Simulation summary

## stannite-type ZnCu<sub>2</sub>SiS<sub>4</sub>
r2SCAN results
enthalpy of formation: -0.7 eV atom⁻¹

## TaCu in P4/nmm
r2SCAN+rVV10 results
enthalpy of formation: 0.1 eV atom⁻¹

## Mn<sub>2</sub>K<sub>3</sub>O<sub>8</sub> in R-3m, no. 166
r2SCAN+U results
enthalpy of formation: -1.6 eV atom⁻¹

## VCaSiO<sub>5</sub> in P2<sub>1</sub>/c, no. 14
r2SCAN+U results
enthalpy of formation: -3.1 eV atom⁻¹

## Ga<sub>6</sub>Ir<sub>7</sub>Sc<sub>4</sub> in Im-3m, no. 229
r2SCAN+rVV10 results
enthalpy of formation: -0.8 eV atom⁻¹

## ZrRh2Au in P4/mmm
r2SCAN results
enthalpy of formation: -0.7 eV atom⁻¹

## N<sub>8</sub>O<sub>16</sub>TaSb<sub>7</sub>F<sub>48</sub> in Immm, no. 71
optB86b-vdW results
enthalpy of formation: -1.8 eV atom⁻¹

## Hf3Ge in P42/n
revTPSS results
enthalpy of formation: -0.6 eV atom⁻¹

## Ag<sub>2</sub>Br<sub>3</sub> in R-3c, no. 167
r2SCAN results
enthalpy of formation: -0.4 eV atom⁻¹

## Cu6InGe in Pmm2
PBEsol results
enthalpy of formation: 0.0 eV atom⁻¹

## In<sub>2</sub>Zn<sub>2</sub>O<sub>5</sub> in R3m, no. 160
r2SCAN results
enthalpy of formation: -1.7 eV atom⁻¹

## HgBa<sub>2</sub>S<sub>3</sub> in Pnma, no. 62
r2SCAN results
enthalpy of formation: -1.7 eV atom⁻¹